Computed values

1. α-molybdenum diboride, substitutional Cr impurity at the Mo site, 1 out of 8: DFT (r2SCAN) a 3.033 angstrom, lattice constant c 3.270 angstrom, average bond length at the dopant site (12 nearest neighbors) 2.378 angstrom, atomic volume change ΔΩ/Ω0 -0.848 %
2. hafnium(IV) telluride (HfTe2) (P-3m1), ε_biaxial = -2.4%, strain plane (0001): rev-vdW-DF2 a 3.841 angstrom, lattice constant c 6.782 angstrom; vs lab value: unstrained HfTe2 (CdI2 type, P-3m1): a = 3.951, c = 6.659 Å
3. TcAg2Br6 (R-3): r²SCAN+rVV10 a 6.854 angstrom, lattice constant c 17.22 angstrom, calculated density 5.640 g/cm^3, ⟨dNN⟩ 2.569 angstrom, average interlayer spacing 5.741 angstrom
4. ordered Mg0.25Cd0.25Zn0.5O (Amm2), substitutional Ni impurity at the Zn site, 1 out of 8: DFT (r2SCAN) a 3.306 angstrom, b lattice parameter 7.873 angstrom, lattice constant c 8.270 angstrom, average bond length at the dopant site (4 nearest neighbors) 1.981 angstrom, atomic volume change ΔΩ/Ω0 -0.289 %
5. Ag5Au4 (I4/mmm): DFT (r2SCAN) a 8.736 angstrom, lattice constant c 4.106 angstrom, calculated density 14.07 g/cm^3, ⟨dNN⟩ 2.897 angstrom, shortest interatomic distance 2.895 angstrom
6. CoFeCuGe2 (P2/c), substitutional Ni impurity at the Cu site, 1 out of 6: DFT (r2SCAN) a 3.860 angstrom, b lattice parameter 6.604 angstrom, lattice constant c 4.903 angstrom, average bond length at the dopant site (12 nearest neighbors) 2.559 angstrom, atomic volume change ΔΩ/Ω0 -0.357 %
7. MgPt8 (I4/mmm), Ni substituting for Pt (next to 1 Mg and 11 Pt), 1 in 24: DFT (r2SCAN) a 8.320 angstrom, lattice constant c 3.920 angstrom, average bond length at the dopant site (12 nearest neighbors) 2.750 angstrom, atomic volume change ΔΩ/Ω0 -0.910 %
8. Cu2SiO3 (Cmc21), Ga substituting for Si, 1 in 6: DFT (r2SCAN) a 10.74 angstrom, b lattice parameter 5.390 angstrom, lattice constant c 5.042 angstrom, average bond length at the dopant site (4 nearest neighbors) 1.834 angstrom, atomic volume change ΔΩ/Ω0 2.039 %
9. Al5GaInP7 (R3m): DFT (r2SCAN) a 3.912 angstrom, lattice constant c 67.20 angstrom
10. Sn3Ge11 (R3m), substitutional Si impurity at the Sn site (site 2 of 3), 1 out of 9: DFT (r2SCAN) a 4.135 angstrom, lattice constant c 70.96 angstrom, average bond length at the dopant site (4 nearest neighbors) 2.405 angstrom, atomic volume change ΔΩ/Ω0 -1.587 %
11. elemental selenium (Se) (P3121), Be on a lattice site, 3.7% Be substitution: rev-vdW-DF2 a 4.169 angstrom, lattice constant c 5.094 angstrom, average bond length at the dopant site (2 nearest neighbors) 2.080 angstrom, atomic volume change ΔΩ/Ω0 1.342 %
12. Hg2CrCs2Br4 (I4/mmm), substitutional Al impurity at the Hg site, 1 out of 8: DFT (r2SCAN) a 8.268 angstrom, lattice constant c 9.121 angstrom, average bond length at the dopant site (2 nearest neighbors) 2.688 angstrom, atomic volume change ΔΩ/Ω0 -0.869 %
13. Pt2Ta2HfS10 (P-1): r²SCAN+D3(BJ) a 3.479 angstrom, b lattice parameter 6.761 angstrom, lattice constant c 13.27 angstrom
14. W6Ti (R-3m), substitutional Hf impurity at the Ti site, 1 out of 4: DFT (r2SCAN) a 4.484 angstrom, lattice constant c 19.26 angstrom, average bond length at the dopant site (8 nearest neighbors) 2.788 angstrom, atomic volume change ΔΩ/Ω0 0.964 %
15. MnZn2O3 (Cc), F substituting for O (site 1 of 3), 1 in 18: DFT (r2SCAN) a 5.676 angstrom, b lattice parameter 9.841 angstrom, lattice constant c 5.634 angstrom, average bond length at the dopant site (4 nearest neighbors) 2.185 angstrom, atomic volume change ΔΩ/Ω0 1.613 %
16. FeNbS5 (P21/m): rVV10 a 8.755 angstrom, b lattice parameter 3.387 angstrom, lattice constant c 9.594 angstrom, calculated density 3.952 g/cm^3, ⟨dNN⟩ 2.259 angstrom, conventional-cell β 114.1 degrees